Simulation summary

A N-on-O substitution neighboring a N-on-O substitution in HfO2 [Pca21] (lowest-energy configuration for each charge state) was studied in r2SCAN meta-GGA (remark: the supercell may bias an open shell's anisotropy; not checked against measurements), where its slope of defect formation energy vs. (001) biaxial tensile strain, charge state +3, Fermi level at VBM equals -255 meV/% and its formation energy strain slope, uniaxial tension ∥ [100], q = +3, EF − E_VBM = 0 equals -130 meV/%.
Within HSE06 hybrid DFT, a Co-on-Y substitution in cubic Y2O3 [Ia-3] (lowest-energy configuration for each charge state) (remark: the supercell may bias an open shell's anisotropy; not checked against measurements) is found to have a (dE_f/dε_∥)_min over orientations, (001) biaxial strain, tension positive, q = 0 of 102 meV/%, a largest (most positive or least negative) strain derivative of the formation energy among defect orientations, (001) biaxial tension, q = 0 of 136 meV/%, a dE_f/dε for uniaxial stress ∥ [110] (ε > 0 in tension, q = 0, min. over orientations) of 23 meV/% and a maximum ∂E_form/∂ε over orientations, uniaxial tension along [110] with lateral relaxation, charge state 0 of 75 meV/%.
Within HSE06 hybrid DFT, a N-on-O substitution neighboring a Zr-on-Si substitution in alpha-quartz SiO2 [P3221] (lowest-energy configuration for each charge state) (remark: the supercell may bias an open shell's anisotropy; depends on the cell's size; not checked against measurements) is found to have a slope of defect formation energy vs. (001) biaxial tensile strain, charge state +2, Fermi level at VBM of -45 meV/%, a minimum ∂E_form/∂ε over orientations, uniaxial tension along [100] with lateral relaxation, charge state +2, Fermi level at Ev of -103 meV/% and a formation energy change per unit tensile strain under [100] uniaxial stress, highest value over orientations, q = +2, EF at the valence band maximum of 79 meV/%.
A Mg-on-Zr substitution neighboring a Ti-on-Zr substitution in m-ZrO2 (lowest-energy configuration for each charge state) was studied in HSE06 hybrid DFT (remark: the pair may not be bound; the supercell may bias an open shell's anisotropy; not checked against measurements), where its slope of defect formation energy vs. (001) biaxial tensile strain, charge state -3, Fermi level at VBM equals -89 meV/% and its formation energy strain slope, uniaxial tension ∥ [100], q = -3, EF − E_VBM = 0 equals -106 meV/%.
A Cl-on-O substitution neighboring a Zn-on-Al substitution in α-Al2O3 [R-3c] (lowest-energy configuration for each charge state) was studied in DD-r²SCAN (remark: the supercell may bias an open shell's anisotropy; not checked against measurements), where its slope of defect formation energy vs. (001) biaxial tensile strain, charge state +1, Fermi level at VBM equals -395 meV/%, its minimum ∂E_form/∂ε over orientations, uniaxial tension along [100] with lateral relaxation, charge state +1, Fermi level at Ev equals -159 meV/% and its formation energy change per unit tensile strain under [100] uniaxial stress, highest value over orientations, q = +1, EF at the valence band maximum equals -118 meV/%.
A La-on-Hf substitution neighboring a N-on-O substitution in HfSiO4 [I41/amd] (lowest-energy configuration for each charge state) was studied in DD-r²SCAN (remark: the pair may not be bound; the supercell may bias an open shell's anisotropy; not checked against measurements), where its slope of defect formation energy vs. (001) biaxial tensile strain, charge state -1, Fermi level at VBM equals -428 meV/%, its minimum ∂E_form/∂ε over orientations, uniaxial tension along [100] with lateral relaxation, charge state -1, Fermi level at Ev equals -221 meV/% and its formation energy change per unit tensile strain under [100] uniaxial stress, highest value over orientations, q = -1, EF at the valence band maximum equals -185 meV/%.
An In-on-Sn substitution neighboring a N-on-O substitution in rutile SnO2 [P42/mnm] (lowest-energy configuration for each charge state) was studied in HSE06 hybrid DFT (remark: the supercell may bias an open shell's anisotropy; not checked against measurements), where its slope of defect formation energy vs. (001) biaxial tensile strain, charge state +3, Fermi level at VBM equals -160 meV/%, its minimum ∂E_form/∂ε over orientations, uniaxial tension along [100] with lateral relaxation, charge state +3, Fermi level at Ev equals -53 meV/% and its formation energy change per unit tensile strain under [100] uniaxial stress, highest value over orientations, q = +3, EF at the valence band maximum equals -14 meV/%.
Ti on Ga's site next to a vacancy of Ga in beta-Ga2O3 [C2/m] (in its lowest form at each charge) was studied in DD-r²SCAN (remark: the spin is unsure; the supercell may bias an open shell's anisotropy; not checked against measurements), where its slope of defect formation energy vs. (001) biaxial tensile strain, charge state +1, Fermi level at VBM equals 76 meV/% and its formation energy strain slope, uniaxial tension ∥ [100], q = +1, EF − E_VBM = 0 equals -26 meV/%.